Calculated properties

Calculations on a vacuum-separated ZrO₂ (100) slab containing 6 cation planes and constructed from the nonpolar orthorhombic structure (space group Pbcn) (lattice allowed to relax in the film plane, areas evaluated as cut, nothing adsorbed, axes of the 5.0 × 5.6 × 5.2 Å cell) with r²SCAN on r²SCAN+rVV10 geometries (remark: not checked against measurements; the Pbcn crystal isn't quite a minimum; the film left that phase as it relaxed, and what it became depends on the search) yield a slab energy in excess of the bulk crystal divided by the total area of both surfaces of 1.225 J m⁻², an energy with respect to the bulk monoclinic (P21/c) phase of 496.7 meV per cation and an abs(E_vac(top face) − E_vac(bottom face)) of 0.00 eV.
With LDA on r²SCAN+rVV10 geometries, we obtain for a freestanding ZnO thin film with (0001) orientation and 6 cation layers derived from the wurtzite structure (P63mc) (2×2 lateral supercell (A = 36 Å²), Cl⁻ anions added on the positive polar face and H⁺ cations on the negative one, 3 per face) (remark: not checked against measurements; unsure, as the film's gap is nearly or fully closed in r2SCAN+rVV10; includes the effect of the field from its faces' net charge) a slab energy in excess of the bulk crystal and free HCl at 0 K, divided by the total area of both surfaces of 0.320 J m⁻² and an energy relative to bulk wurtzite (P63mc) and isolated HCl at 0 K of 60.1 meV per cation.
Calculations on a freestanding HfO₂ membrane with (110) faces and 2 cation layers, derived from the tetragonal P42/nmc polymorph (lattice allowed to relax in the film plane, areas evaluated as cut, nothing adsorbed, axes of the 3.6 × 3.6 × 5.2 Å cell) with r²SCAN+rVV10 (remark: not checked against measurements; the film left that phase as it relaxed, and what it became depends on the search) yield a slab energy in excess of the bulk crystal divided by the total area of both surfaces of 0.988 J m⁻², an energy with respect to the bulk monoclinic (P21/c) phase of 929.3 meV per cation and an abs(E_vac(top face) − E_vac(bottom face)) of 0.00 eV.
Calculations on an unsupported (101) nanosheet comprising 8 cationic layers of orthorhombic Pca21-Hf₀.₅Zr₀.₅O₂ (polar c axis, alternating Hf and Zr planes, under -3% biaxial strain, clean surfaces) with PBEsol in Quantum ESPRESSO on r²SCAN+rVV10 geometries (remark: not checked against measurements; includes the effect of the field from its faces' net charge; it may have no barrier to the lower form; only metastable) yield a slab excess energy over the equally strained bulk, divided by the combined area of both faces of 1.893 J m⁻².